First-principles data

formula; symmetry; system; functional; remark; result
BaCu₂O₄; C2/m; temperature: 300; Boltzmann equation in the hybrid HSE06; -; "mean phonon thermal conductivity at 300 K from Boltzmann transport with the HSE06 hybrid functional 9.35 W/m-K; smallest principal value of the HSE06 BTE lattice thermal conductivity tensor at 300 K 1.50 W/m-K; max-to-min anisotropy ratio of the phonon thermal conductivity at 300 K from HSE06 BTE calculations 16.34; mean frequency-normalised phonon linewidth at 300 K from HSE06 Boltzmann transport 2.45 %; off-diagonal fraction κOD/κL at 300 K from phonon Boltzmann transport at the HSE06 level 5.47 %"
xenotime-type ScPO₄; -; temperature: 300; Boltzmann equation in the hybrid HSE06; -; "mean phonon thermal conductivity at 300 K from Boltzmann transport with the HSE06 hybrid functional 15.17 W/m-K; smallest principal value of the HSE06 BTE lattice thermal conductivity tensor at 300 K 12.88 W/m-K; max-to-min anisotropy ratio of the phonon thermal conductivity at 300 K from HSE06 BTE calculations 1.53; mean frequency-normalised phonon linewidth at 300 K from HSE06 Boltzmann transport 1.11 %; off-diagonal fraction κOD/κL at 300 K from phonon Boltzmann transport at the HSE06 level 4.07 %"
BeB₂S₄; I4̄; temperature: 300, grain: 20; Boltzmann equation in the hybrid HSE06; -; "mean phonon thermal conductivity at 300 K from Boltzmann transport with the HSE06 hybrid functional 63.16 W/m-K; smallest principal value of the HSE06 BTE lattice thermal conductivity tensor at 300 K 56.18 W/m-K; max-to-min anisotropy ratio of the phonon thermal conductivity at 300 K from HSE06 BTE calculations 1.37; mean frequency-normalised phonon linewidth at 300 K from HSE06 Boltzmann transport 0.33 %; off-diagonal fraction κOD/κL at 300 K from phonon Boltzmann transport at the HSE06 level 0.18 %; orientation-averaged phonon thermal conductivity at 300 K for a crystallite size of 20 nm, calculated with the HSE06 hybrid functional 10.3 W/m-K"
MgNiO₂; R3̄m; temperature: 300; Boltzmann equation in the hybrid HSE06; without scattering by spins; "mean phonon thermal conductivity at 300 K from Boltzmann transport with the HSE06 hybrid functional 23.98 W/m-K; phonon thermal conductivity κph at 300 K in the direction of poorest heat conduction, calculated with HSE06 20.8 W/m-K; max-to-min anisotropy ratio of the phonon thermal conductivity at 300 K from HSE06 BTE calculations 1.23"
CrVO2(OH)2; C2/m; temperature: 300; Boltzmann equation in the hybrid HSE06+D3; without scattering by spins; "mean phonon thermal conductivity at 300 K from Boltzmann transport with the HSE06 hybrid functional 67.03 W/m-K; smallest principal value of the HSE06 BTE lattice thermal conductivity tensor at 300 K 34.85 W/m-K; max-to-min anisotropy ratio of the phonon thermal conductivity at 300 K from HSE06 BTE calculations 2.49"
KBiO₃; Cmcm; temperature: 300; Boltzmann equation in the hybrid HSE06; -; "mean phonon thermal conductivity at 300 K from Boltzmann transport with the HSE06 hybrid functional 10.73 W/m-K; phonon thermal conductivity κph at 300 K in the direction of poorest heat conduction, calculated with HSE06 2.22 W/m-K; ratio of the largest to the smallest principal lattice thermal conductivity at 300 K calculated with the HSE06 hybrid functional 9.1; mean relative phonon linewidth at 300 K (HSE06) 1.9 %; off-diagonal fraction κOD/κL at 300 K from phonon Boltzmann transport at the HSE06 level 2.19 %"
ordered ZnSe₀.₂S₀.₈; I4̄; temperature: 300; Boltzmann equation in the hybrid HSE06; -; "mean phonon thermal conductivity at 300 K from Boltzmann transport with the HSE06 hybrid functional 22.81 W/m-K; smallest principal value of the HSE06 BTE lattice thermal conductivity tensor at 300 K 21.58 W/m-K; max-to-min anisotropy ratio of the phonon thermal conductivity at 300 K from HSE06 BTE calculations 1.09; mean frequency-normalised phonon linewidth at 300 K from HSE06 Boltzmann transport 1.60 %; off-diagonal fraction κOD/κL at 300 K from phonon Boltzmann transport at the HSE06 level 1.00 %"
AlWO4; C2/m; temperature: 300; Boltzmann equation in the hybrid HSE06; -; "mean phonon thermal conductivity at 300 K from Boltzmann transport with the HSE06 hybrid functional 32.36 W/m-K; smallest principal value of the HSE06 BTE lattice thermal conductivity tensor at 300 K 18.37 W/m-K; max-to-min anisotropy ratio of the phonon thermal conductivity at 300 K from HSE06 BTE calculations 2.45; mean frequency-normalised phonon linewidth at 300 K from HSE06 Boltzmann transport 0.89 %; off-diagonal fraction κOD/κL at 300 K from phonon Boltzmann transport at the HSE06 level 1.52 %"